Computed values

Calculations on a (100) slab of Ba₃Al₁₀GeO₂₀ (C2/m, monoclinic) (terminated by 2 O, with Ba beneath, from the bulk band edges) with r2SCAN yield a valence band maximum below the vacuum level of 5.80 eV. Calculations on a (100) slab of C₁₀H₈CoN₆O₄S₂ (P1̄, triclinic) (terminated by 2 H (out of CH₂O), with S and 2 C beneath, from the bulk band edges) with r2SCAN+rVV10 yield a valence band maximum below the vacuum level of 5.52 eV. With HSE06, we obtain for a (010) slab of double perovskite Ca₂MgWO₆ (O-terminated, with O beneath, from the bulk band edges) a valence band maximum below the vacuum level of 8.06 eV. With HSE06, we obtain for a (111̄) slab of Ag₂CdSnTe₃S (Cm, monoclinic) (Te-terminated, with Sn beneath, from the bulk band edges) a valence band maximum below the vacuum level of 5.34 eV. Calculations on a (110) slab of Ca₃Ga₂Si₃O₁₂ garnet (terminated by a half layer of O, with 2 O beneath, from the bulk band edges) with r2SCAN yield a valence band maximum below the vacuum level of 7.37 eV. With r2SCAN, we obtain for the (110) surface of NaBeB3O6 (Pna21) (ending in O over Na, from the bulk band edges) a valence band maximum below the vacuum level of 7.85 eV. Calculations on a (100) slab of Al₄SbAs₃ (P4̄3m, cubic) (terminated by a half layer of Al, with 2 As beneath, from the bulk band edges) with HSE06 yield a valence band maximum below the vacuum level of 5.85 eV. With r2SCAN, we obtain for a (010) slab of KCa(NH₂)₃ (P2₁/c, monoclinic) (H-terminated, with KNH₃ beneath, from the bulk band edges) a valence band maximum below the vacuum level of 3.73 eV. With r2SCAN, we obtain for the (01-12) surface of AuRhS2 (R-3m) (ending in S over AuRh, from the bulk band edges) a valence band maximum below the vacuum level of 5.84 eV. Calculations on a (001) slab of CaSn₂O₄ (Imma, orthorhombic) (Sn₂O₄-terminated, with Sn beneath, from the bulk band edges) with HSE06 yield a valence band maximum below the vacuum level of 5.39 eV. With r2SCAN, we obtain for a (0001) slab of Ba₂CaC₆O₆N₆ (R3̄, rhombohedral) (Ba-terminated, with C₃O₃N₃ beneath, from the bulk band edges) a valence band maximum below the vacuum level of 6.06 eV. Calculations on a (100) slab of BiSb₃Te₆ (Cm, monoclinic) (terminated by 2 Te, with Sb beneath, from the bulk band edges) with HSE06 yield a valence band maximum below the vacuum level of 4.88 eV. Calculations on a (001) slab of BaZnS₂ (Pnma, orthorhombic) (S-terminated, with Ba beneath, from the bulk band edges) with r2SCAN+rVV10 yield a valence band maximum below the vacuum level of 5.49 eV. Calculations on the (101) surface of Ga2Se3 (I41md) (ending in half a plane of Ga over 3 Se, from the bulk band edges) with r2SCAN+rVV10 yield a valence band maximum below the vacuum level of 5.48 eV. Calculations on the (111) surface of Mg3ZnO4 (P4/mmm) (ending in half a plane of ZnO over MgO, from the bulk band edges) with HSE06 yield a valence band maximum below the vacuum level of 5.59 eV. Calculations on a (100) slab of La₃AlCrS₇ (P2₁, monoclinic) (La-terminated, with LaS₂ beneath, from the bulk band edges) with HSE06 yield a valence band maximum below the vacuum level of 3.80 eV. With HSE06, we obtain for a (001) slab of SrZnNi(PO₄)₂ (P1̄, triclinic) (Sr-terminated, with O beneath, from the bulk band edges) a valence band maximum below the vacuum level of 6.06 eV. Calculations on a (100) slab of α-BaZn₂As₂ (terminated by a half layer of Ba, with As, Zn, Zn, As, As, Zn, Zn, As, 2 Ba and As beneath, from the bulk band edges) with HSE06 yield a valence band maximum below the vacuum level of 2.74 eV. With HSE06, we obtain for a (011̄2) slab of ScAlCO (R3̄m, rhombohedral) (Al-terminated, with O beneath, from the bulk band edges) a valence band maximum below the vacuum level of 3.54 eV. With r2SCAN, we obtain for a (101̄) slab of Sc₂Se₂S (C2/m, monoclinic) (Sc₂Se₂S-terminated, with Sc₂Se₂S beneath, from the bulk band edges) a valence band maximum below the vacuum level of 5.56 eV. Calculations on a (011̄1) slab of α-quartz SiO₂ (O-terminated, with Si beneath, from the bulk band edges) with HSE06 yield a valence band maximum below the vacuum level of 9.22 eV. When SiO2 (amorphous) is measured, the ionisation energy is 9.4 eV. Calculations on a (101̄) slab of RbVP₂S₇ (C2, monoclinic) (P-terminated, with S beneath, from the bulk band edges) with HSE06 yield a valence band maximum below the vacuum level of 6.41 eV. With HSE06, we obtain for a (101) slab of RbNaS (P4/nmm, tetragonal) (Rb-terminated, with Na beneath, from the bulk band edges) a valence band maximum below the vacuum level of 3.50 eV. Calculations on a (101) slab of Ti₃Ni₄Sb₄ (I4̄2m, tetragonal) (terminated by a half layer of Sb, with Ni beneath, from the bulk band edges) with HSE06 yield a valence band maximum below the vacuum level of 4.75 eV.